Task: estimate the DFT (r2SCAN) result for Sr2IrO4 (I41/acd).
Answer: formation energy -2.19 eV/atom

Q: What does r2SCAN+U give for Sr2Mn2O5 (#55)?
A: The formation energy is -2.61 eV/atom.